DFT results

When Pt2CrO7 (P-1, triclinic) is calculated with r²SCAN+rVV10, the formation energy is -1.04 eV/atom.